Calculated properties

Task: estimate the r2SCAN+SOC result for tetragonal La₃As₂O₇Cl (P4₂/mnm).
Answer: valence spin splitting 0.00 meV, valence spin splitting coefficient α 0.00 eV Å, conduction spin splitting 0.00 meV and conduction spin splitting coefficient α 0.00 eV Å

Q: What does r2SCAN+SOC give for FeAs4 (C2/c)?
A: The valence spin splitting is 0.00 meV, the valence spin splitting coefficient α is 0.00 eV Å, the conduction spin splitting is 0.00 meV and the conduction spin splitting coefficient α is 0.00 eV Å.

Q: What does r2SCAN+SOC give for triclinic Rb₄PdSi₂O₇ (P-1)?
A: The valence spin splitting is 0.00 meV, the valence spin splitting coefficient α is 0.00 eV Å, the conduction spin splitting is 0.00 meV and the conduction spin splitting coefficient α is 0.00 eV Å.

Task: estimate the r2SCAN+SOC result for monoclinic CH₃NH₃SnI₃ (Pm).
Answer: valence spin splitting 8 meV, valence spin splitting coefficient α 0.79 eV Å, conduction spin splitting 38 meV and conduction spin splitting coefficient α 1.3 eV Å

Task: estimate the r2SCAN+SOC result for orthorhombic KNaY₂F₈ (Pmmm).
Answer: valence spin splitting 0.00 meV, valence spin splitting coefficient α 0.00 eV Å, conduction spin splitting 0.00 meV and conduction spin splitting coefficient α 0.00 eV Å

Q: What does r2SCAN+SOC give for orthorhombic Ca₃SiAs₄ (Pnma)?
A: The valence spin splitting is 0.00 meV, the valence spin splitting coefficient α is 0.00 eV Å, the conduction spin splitting is 0.00 meV and the conduction spin splitting coefficient α is 0.00 eV Å.

Q: What does r2SCAN+SOC give for NaTl2RhF6 (Fm-3m)?
A: The valence spin splitting is 0.00 meV, the valence spin splitting coefficient α is 0.00 eV Å, the conduction spin splitting is 0.00 meV and the conduction spin splitting coefficient α is 0.00 eV Å.

Q: What does r2SCAN+SOC give for trigonal Cs₃BaSr₂Cl₉ (P-3m1)?
A: The valence spin splitting is 0.00 meV, the valence spin splitting coefficient α is 0.00 eV Å, the conduction spin splitting is 0.00 meV and the conduction spin splitting coefficient α is 0.00 eV Å.

Q: What does r2SCAN+SOC give for monoclinic CsLaGeSe₄ (P2₁)?
A: The valence spin splitting is 14 meV, the valence spin splitting coefficient α is 0.20 eV Å and the conduction spin splitting is 0.00 meV.

Task: estimate the r2SCAN+SOC result for rhombohedral BaNb₂O₃(AsO₄)₂ (R-3m).
Answer: valence spin splitting 0.00 meV, valence spin splitting coefficient α 0.00 eV Å, conduction spin splitting 0.00 meV and conduction spin splitting coefficient α 0.00 eV Å

Q: What does r2SCAN+SOC give for tetragonal calcium zirconium trioxide (P4mm)?
A: The valence spin splitting is 0.00 meV and the conduction spin splitting is 0.00 meV.

Q: What does r2SCAN+SOC give for AuAl5Te8 (P-42m)?
A: The valence spin splitting is 0.00 meV, the conduction spin splitting is 0.00 meV and the conduction spin splitting coefficient α is 0.20 eV Å.